{"compound": "Zr3Pt4P4", "space_group": "I-42m", "method": "DFT (PBEsol)", "remark": "doubtful", "static dielectric constant ε_0": 20.6}
{"compound": "monoclinic Y2C3N6", "space_group": "C2/m", "system": "biaxially strained by +1.2% in the (001) plane", "method": "DFT (PBEsol)", "static dielectric constant ε_0": 11.4}
{"compound": "La2Br4ICl", "space_group": "Amm2", "system": "+3.6% shear strain between [010] and [100]", "method": "DFT (r2SCAN)", "static dielectric constant ε_0": 8.8}
{"compound": "Al4S4TeSe", "space_group": "Imm2", "method": "DFT (r2SCAN)", "static dielectric constant ε_0": 7.0}
{"compound": "tetragonal YLiO2", "method": "DFT (PBEsol)", "static dielectric constant ε_0": 29.8}
{"compound": "tetragonal LuBa2O3Cl", "space_group": "P4/nmm", "method": "DFT (r2SCAN)", "static dielectric constant ε_0": 23.0}
{"compound": "MgLa2TiO6", "space_group": "C2/m", "system": "+2.4% uniaxial strain along [001], other dimensions held", "method": "DFT (PBEsol)", "static dielectric constant ε_0": 42.2, "observed": "unstrained MgLa2TiO6 (P21/c): static permittivity 27 (ceramic, microwave frequency, sol-gel)"}
{"compound": "ZnTe", "space_group": "P42/mnm", "method": "DFT (PBEsol)", "static dielectric constant ε_0": 10.6, "observed": "ZnTe (zincblende): static permittivity 10.1 (unclamped)"}
{"compound": "rhombohedral LuSbO3", "space_group": "R3m", "method": "DFT (r2SCAN)", "static dielectric constant ε_0": 8.3}
{"compound": "monoclinic gallium niobate", "space_group": "C2/m", "system": "biaxially strained by +1.5% in the (001) plane", "method": "DFT (r2SCAN)", "static dielectric constant ε_0": 17.6}
{"compound": "monoclinic MgSr5Se6", "space_group": "C2/m", "method": "DFT (PBEsol)", "static dielectric constant ε_0": 15.3}
{"compound": "monoclinic AgYSSe", "space_group": "P21", "method": "DFT (r2SCAN)", "static dielectric constant ε_0": 17.1}